When a Zn atom (with a share of the trapped electrons; neighbours O at 1.98 and 2.19 Å; H at 1.70 Å; nearest metal Ga at 2.51 Å; 1.42 Å from the defect) at an O vacancy with one H 2.1 Å away (charge -1; as H on metal; the missing O was bonded to 1 Ga and 2 Zn; the metals nearest to the vacant site are Zn at 1.4 Å, Ga at 1.6 Å, Zn at 2.8 Å, Zn at 3.4 Å and Zn at 3.6 Å) in amorphous InGaZnO4 is calculated with r2SCAN meta-GGA (remark: not checked against measurements; a learned potential made the glass; metals trap two of the electrons, and in HSE06 such forms are almost never as stable as charge +1; without the cell's charged background, about 0.2 eV higher per unit of positive charge; with the core hole its sign may differ), the initial-state Zn 1s binding energy relative to the average for zinc in the defect-free film is 0.67 eV and the initial-state chemical shift of the Zn 1s XPS binding energy from the same atom's defect-free value is 0.56 eV.
When a Zn atom (bonded to 4 O; 3.01 Å from the defect) at interstitial H (charge +1; as a hydroxyl; nearest metals Zn at 2.3 Å, Zn at 2.4 Å, Zn at 2.6 Å, Zn at 2.7 Å and Zn at 2.8 Å) in In-Zn-O in the amorphous phase (In:Zn at. ratio 1:5) is calculated with r2SCAN meta-GGA (remark: not checked against measurements; a learned potential made the glass; includes a lasting rearrangement of the glass; without the cell's charged background, about 0.2 eV higher per unit of positive charge; with the core hole its sign may differ), the initial-state Zn 1s binding energy relative to the average for zinc in the defect-free film is 0.62 eV and the initial-state chemical shift of the Zn 1s XPS binding energy from the same atom's defect-free value is 0.13 eV.